Formula  Space group  System  Functional  Remark  Result
OsLaSbO6  P312  -  CHGNet 0.3.0 (machine-learned potential)  without LO-TO splitting  ω_max(Γ) 527 cm⁻¹
FeNi2Ga  I4/mmm  on the lattice of FePt2Ga  PBEsol+DMFT  -  largest long-lived d-shell local moment in the paramagnetic state 2.647 Bohr magnetons; largest instantaneous d-shell magnetic moment 2.816 Bohr magnetons
URbO3Cl  P2_1/m  -  HSE  doubtful: it includes the strain energy of another functional's geometry  ΔEf -2.91 eV atom⁻¹
Co2Au2TeO6  C2/m  -  r²SCAN  -  net spin moment 0.55 μB per atom
Ni4PtCo2Mn  P4/mmm  -  PBEsol+SOC  -  D(E) averaged from about 0.2 eV below to about 0.2 eV above EF 1.388 states/eV per atom; largest single-site spin moment (m_max) 2.892 Bohr magnetons; magnitude of the largest atomic orbital magnetic moment 0.087 Bohr magnetons
carbon dioxide-III  Cmce  at 4 GPa  PBEsol+D3  -  directionally averaged hole effective mass (harmonic mean) 2.071 mₑ
Co3Pt4Cu5  P3m1  -  TM  -  D(E) averaged from about 0.4 eV below to about 0.4 eV above EF 0.721 states/eV per atom; spin polarization P close to the Fermi level -31.78 %; largest single-site spin moment (m_max) 1.914 Bohr magnetons
Zn3Sr4Si  Pmm2  -  r²SCAN  -  ΔEf -0.28 eV atom⁻¹
Nb7Sn  I4/mmm  -  rev-vdW-DF2  -  D(E) averaged from about 0.2 eV below to about 0.2 eV above EF 1.184 states/eV per atom
TaSn2VO8  Immm  -  r²SCAN  -  calculated bandgap 0.37 eV
RuCoCuAl  P4mm  +6.75% shear strain between [001] and [110]  LDA (VWN)  -  net spin moment 0.31 μB per atom
PdMo8  I4/mmm  -  GGA-PBEsol  -  ΔEf 0.11 eV atom⁻¹